NaCd2InS4 (I-42m), (100) surface, 12.1 Å film | r2SCAN+SOC (remark: doubtful: it includes the strain energy of another functional's geometry) | surface energy 0.61 J/m2
RhCo (P4mm, #99) | PET-OMat-S (machine-learned potential) | elastic constant C44 155.4 GPa | Poisson's ratio (Hill average) 0.181 | longitudinal speed of sound in a polycrystal 5.192 km/s | transverse speed of sound in a polycrystal 3.240 km/s | elastic Debye temperature 457.2 K
ordered Sb2S0.5Te2.5 (C2/m, #12) | HSE06+D3 | calculated smallest direct gap 0.259 eV
CoPd3Si4 (Pm, #6), Ni at the Co position, 1/4 substitution | DFT-r2SCAN | density of states within about 0.4 eV of the Fermi level 0.258 states/eV per atom
Co4NiAl3 (R3m, #160) | EAM (force field) (remark: without LO-TO splitting) | top optical phonon 436 cm-1
Ag9Cu (C2/m, #12), (100)-oriented surface, 9.9 Å thick film | r2SCAN+D3(BJ)-ATM (remark: doubtful: it includes the strain energy of another functional's geometry) | surface energy 1.23 J/m2
YbCuAs2 (P4/nmm), (100) surface, 3.9 Å film | BLYP (remark: doubtful: it includes the strain energy of another functional's geometry) | surface energy 0.65 J/m2
ordered Mg0.5Zn0.5O (P-4m2, #115), (100)-oriented surface, 14.6 Å thick film | PBEsol+D3(BJ) | electron affinity 3.79 eV
Hf3Ta2S5Se5 (P3m1, #156), neutral vacancy on the Ta sublattice (site 1 of 2), 45 atoms/cell | OFR2 | density of states within about 0.4 eV of the Fermi level 0.241 states/eV per atom
MgGd3AlS7 (P63, #173), neutral vacancy on the S sublattice (site 1 of 3), 24 atoms/cell | DFT-PBEsol | largest shift of a host atom 0.379 Å
CsCl-type ScCo, (110)-oriented surface, 13.0 Å thick film | PBEsol+DMFT | largest lasting moment of a d shell in the paramagnet 0.803 μB | largest instantaneous moment of a d shell 1.634 μB | mass enhancement of the quasiparticles 1.763
Zr8Sn (I4/mmm, #139), (110)-oriented surface, 6.8 Å thick film | DFT-HSE06 (remark: doubtful: it includes the strain energy of another functional's geometry) | surface energy 1.77 J/m2